Calculated properties

Compound  Space group  System  Method  Formation energy [eV/atom]  experiment
hexagonal GdSc₂B₆  No. 191  -  r2SCAN meta-GGA  -0.8  -
orthorhombic Ac₃FeSb₆  No. 21  -  r2SCAN meta-GGA  -0.9  -
monoclinic CaBe(OH)₄  No. 9  -  r²SCAN+rVV10  -1.9  -
hexagonal HfFe₃B₂  No. 191  without spin polarization  DFT (PBE)  -0.4  -
tetragonal HfVGe  No. 129  -  r2SCAN meta-GGA  -0.7  -
hexagonal NaF  No. 194  -  r2SCAN meta-GGA  -2.9  NaF (Fm-3m): formation enthalpy -575.4 kJ/mol (298 K)
orthorhombic MgCuGa  No. 62  -  r2SCAN meta-GGA  -0.2  -
tetragonal RbAgCl₃  No. 139  -  r²SCAN+rVV10  -1.4  -
Te-I  -  -  DFT (PBE)  0.0  Te (amorphous): formation enthalpy 2.7 kcal/mol (298 K)
Co(OH)2  C2/m  -  r²SCAN+U+rVV10  -1.2  Co(OH)2 (P-3m1): formation enthalpy -540 kJ/mol (298 K, pink form)
In2Ga3P3S3  Pmm2  -  r2SCAN meta-GGA  -0.6  -
monoclinic K₂Tl₂Ni₃Cl₁₀  No. 12  -  r²SCAN+U  -1.4  -
rhombohedral La₂Al₃I₁₂Br₃  No. 146  -  r2SCAN meta-GGA  -1.3  -
monoclinic AgCrF₅  No. 15  -  r²SCAN+U  -2.3  -
triclinic ZrI₂  No. 2  -  r²SCAN+D3  -1.0  ZrI2 (phase not stated): formation enthalpy -259 kJ/mol (298 K)
tetragonal Sr₂ThF₈  No. 139  -  PBE0  -4.2  -
LiFe5O8  P63mc  -  r²SCAN+U  -1.8  -
monoclinic NaAuCl₂  No. 12  -  HSE06+D3  -1.1  -
monoclinic KTiTaO₅  No. 11  -  r2SCAN meta-GGA  -3.0  -
tetragonal KMgMnSb₂  No. 119  -  r2SCAN meta-GGA  -0.5  -
monoclinic Zn₂Si₂AsP₃  No. 7  -  r²SCANh  -0.4  -
monoclinic RbMn₂AlO₆  No. 12  -  r²SCAN+rVV10  -2.4  -
double perovskite Ba₂LuTaO₆  -  -  DFT (PBE)  -3.2  -
Heusler Fe₂VGa  -  -  r2SCAN meta-GGA  -0.2  -
CsGaS₂-mC16  -  -  vdW-DF3-opt2  -1.1  -
alpha-MnSe  No. 225  -  r2SCAN meta-GGA  -0.9  formation enthalpy -37 kcal/mol (298 K)
monoclinic BaCuTe₂  No. 14  -  r²SCAN+rVV10  -1.0  -
rhombohedral BaCoF₆  No. 166  -  r²SCAN+U  -2.8  -
orthorhombic CsTaS₃  No. 62  -  r²SCAN+rVV10  -1.4  -
anti-La2O3-type Mg₃N₂  -  -  HSE06 hybrid DFT  -0.7  Mg3N2 (cubic, Ia-3): formation enthalpy -461 kJ/mol
monoclinic Na₂Al₃Ti₂O₉  No. 8  -  r2SCAN meta-GGA  -3.0  -
hexagonal Sn₆SiO₈  No. 186  -  r2SCAN meta-GGA  -1.7  -